PBEsol on HSE06 geometries predicts that Pt incorporated on the Zr sublattice in baddeleyite (zirconium(IV) oxide) (q = +1, S = 1/2, approximately C1 symmetry) has a total net spin on oxygen atoms of 0.67 electrons, a total net spin on platinum atoms of 0.33 electrons and a total net spin on zirconium atoms of 0.00 electrons.
PBEsol on HSE06 geometries predicts that an oxygen–yttrium divacancy in C-type yttrium sesquioxide (S = 1/2 center of charge -2 and roughly C1 symmetry, on the Y site coordinated by 6 O at 2.28 Å on average) has a total net spin on oxygen atoms of 0.31 electrons and a total net spin on yttrium atoms of 0.69 electrons.
r2SCAN on HSE06 geometries gives vanadium incorporated on the Ti sublattice in anatase titanium(IV) oxide (net charge 0, electron spin 1/2, roughly Cs local symmetry) a total net spin on oxygen atoms of -0.01 electrons, a total net spin on titanium atoms of 0.07 electrons and a total net spin on vanadium atoms of 0.95 electrons.